## Si-rich a-SiN:H with 13 at.% H (Si52N56H16 model), reaction Si-Si + HF → Si-F + H-Si of one molecule with one Si-Si bond, at one 2.33 Å bond picked as typical, with the attacked Si bonded to 3 N and 1 Si, and the leaving Si to 2 N and 2 Si at angles of 102°, 111° and 134° to the bond
transition-state theory on r2SCAN+rVV10 results
remark: not checked against measurements; the glass is a bond-switching model; other bonds change too; no tunnelling or back reaction
common logarithm of the preexponential factor A in s⁻¹ (T = 900 °C, zero-point contribution included): 13.0

## antiphase boundary on (0 0 1) with displacement vector 1/2[1 0 0] in fluorite CoSi2
DFT-PBEsol results
remark: not checked against measurements
excess energy per unit area of the APB: 0.594 J m⁻²